{"compound": "Pt5Be4Cd", "space_group": "P4/mmm", "system": "(101) surface", "method": "DFT-LDA", "surface energy γ [J/m²]": 2.12}
{"compound": "Zr4RuPd", "space_group": "I422", "system": "(111) face", "method": "r²SCAN", "surface energy γ [J/m²]": 1.74}